Task: estimate the r²SCAN+rVV10 result for the (111) surface of AuGa2 (Fm-3m) (10.5 Å film).
Answer: vacuum work function 4.4 eV

Task: estimate the HSE06 result for the (11-20) surface of RaSr2S3 (P-3m1) (8.7 Å film).
Answer: mean nearest-neighbour distance 2.924 Å, z_max − z_min of the slab's atomic positions 6.837 Å and closest atom–atom distance 2.865 Å

Task: estimate the r²SCAN result for Sr2N2Cl (C2/c).
Answer: cell parameter a 14.65 Å, length of lattice vector b 4.104 Å and c-axis length 6.782 Å

Q: What does r²SCAN give for PtAgO2 (C2/m)?
A: The cell parameter a is 10.63 Å, the length of lattice vector b is 3.081 Å and the c-axis length is 6.453 Å.

Task: estimate the rev-vdW-DF2 result for germanium on the phosphorus site (GeP) (site 1 of 2) in SnPSe3 (Pc, no. 7) (1-in-8 replacement) (remark: doubtful: it includes the strain energy of another functional's geometry).
Answer: energy of substitution 0.2 eV

Task: estimate the MS-B86bl result for ZrAgAl (P-6m2, no. 187).
Answer: calculated VBM–CBM gap 0.0 eV

Task: estimate the r²SCAN+rVV10 result for MoNi5 (Cmmm, no. 65).
Answer: average DOS within approximately ±0.4 eV of the Fermi level 1.029 states/eV per atom

Task: estimate the PBEsol result for TiTa2Nb6 (C2/m).
Answer: calculated VBM–CBM gap 0.0 eV

Q: What does HSE06 give for a neutral Zr-on-Cu antisite (next to 1 Cu, 2 S, 2 Te and 2 Zr) in Cu2ZrSTe2 (P-1) (24-atom cell, from the pure elements) (remark: doubtful: it includes the strain energy of another functional's geometry)?
A: The E_f is 0.0 eV.

Task: estimate the r²SCAN result for the (010) surface plane of Ru3Co2Cu (Amm2, no. 38) (3.9 Å thick film) (remark: doubtful).
Answer: average DOS within approximately ±0.2 eV of the Fermi level 0.949 states/eV per atom, spin polarization near the Fermi level -8.48 % and maximum local spin moment 2.092 Bohr magnetons

Task: estimate the LDA result for Ga4SnSb2Te (Fmm2, no. 42) (remark: doubtful: it includes the strain energy of another functional's geometry).
Answer: E_f -0.1 eV atom⁻¹

Q: What does r²SCAN give for a neutral zinc-on-palladium antisite (ZnPd) (next to 4 Mo and 8 Pd) in MoPd6Zn (P4/mmm, no. 123) (32 atoms per supercell)?
A: The average nearest-neighbor outward relaxation at the defect site is -0.012 Å and the largest displacement of a host atom is 0.055 Å.